First-principles data

compound	space group	case	method	remark	result
Si dangling bond bonded to two Si atoms and one Ge atom near the SiO<sub>2</sub>/strained Si<sub>0.5</sub>Ge<sub>0.5</sub>(001) interface, Si<sub>0.5</sub>Ge<sub>0.5</sub> at the in-plane lattice constant of Si	-	0.8 Å into the Si0.5Ge0.5 from interface 2, total charge 0, reaction: Si-H + H2O → Si-OH + H2	r2SCAN meta-GGA	one path at one site in one model; not checked against measurements	energy of the reaction's starting structure, taking the isolated uncharged passivated site plus H<sub>2</sub>O in vacuum as zero 0.24 eV; relative energy of the transition structure (zero: neutral passivated defect alone + gaseous H<sub>2</sub>O) 1.45 eV; E<sub>FS</sub> relative to isolated neutral passivated site + H<sub>2</sub>O(g) 0.06 eV
orthorhombic Hf0.5Zr0.5O2 between TiN(111) electrodes	-	N atom (bonded to 2 Ti at 2.10 to 2.16 Å and 3 Zr at 2.16 to 2.26 Å; 2.4 Å from the defect's centre; 1.3 Å outside the electrode's outer plane that the polarization points towards) at a Ti vacancy (in the electrode's outer plane that the polarization points towards) in a stack	r2SCAN ΔSCF	atoms' shifts narrowly missed their lab check; one small model of the interface; atoms move off their sites; the stack's own moments are left out	N 1s core-level shift (CLS) referenced to the same atom in the defect-free cell -0.57 eV
a-Ga-Zn-O (cation ratio Ga:Zn = 1:1)	-	Ga atom (neighbours O at 1.81, 1.82, 1.83 and 1.88 Å; nearest metal Zn at 3.12 Å; 2.46 Å from the defect) at interstitial H (charge +1; as a hydroxyl; nearest metals Zn at 2.5 Å, Ga at 2.5 Å, Ga at 2.5 Å, Ga at 2.6 Å and Zn at 2.8 Å)	LAK on r2SCAN geometries	such values missed their lab check; a learned potential made the glass; includes a lasting rearrangement of the glass	gallium-71 quadrupolar coupling C_Q -8.2 MHz; quadrupolar asymmetry parameter η<sub>Q</sub> 0.59
H<sub>3</sub>PO<sub>4</sub>-assisted water attack on BF<sub>2</sub>–OSi(OH)<sub>3</sub> with B–O bond rupture in the aqueous phase (molecular model of borosilicate glass)	-	extra explicit waters: 3, etchant: 1 M, mechanism: associative	ωB97M-V/C-PCM//B3LYP-D4	this method missed its lab check; the change with temperature is unreliable; a deeper minimum may come first, from which it would be higher	lg(k/s⁻¹) per bond from Eyring theory at 80 °C and c(etchant) = 1 mol/L 6.8
ZrO<sub>2</sub>:(Nb,N) in the polar Pca2₁ phase, 6.25% cation-site Nb and 3.12% anion-site N	-	0 GPa, Zr<sub>30</sub>Nb<sub>2</sub>O<sub>62</sub>N<sub>2</sub> quasirandom supercell, single configuration	HSE06 on r2SCAN+rVV10 geometries	not checked against measurements	calculated band-gap energy (counting any defect levels) 4.49 eV
Si2N2O	Cmc21	Bi on Si's site, net spin 1 μB at charge 0 and 0 μB at charge -1	HSE06 hybrid DFT	other motions may carry the capture; such barriers missed their lab check, and real ones can be far lower	Marcus barrier height for electron trapping at the defect with charge 0 2.07 eV
Cu3Sn	Pmmn	D0a structure, axes b < c < a, in tension along [001], other stresses relaxed	r2SCAN meta-GGA	not checked against measurements	engineering strain corresponding to the ideal tensile strength 16.2 %
free-standing 1T-HfS<sub>2</sub> monolayer with Ta replacing Hf beside a V_S	-	-	r2SCAN+rVV10	depends on the cell's size; a lower bound, as the guest's own compounds aren't counted; not checked against measurements	defect formation energy in the neutral charge state, Hf-rich limit, bulk bcc Ta as the Ta reservoir 3.43 eV; defect formation energy in the neutral charge state, S-rich limit, bulk bcc Ta as the Ta reservoir 0.83 eV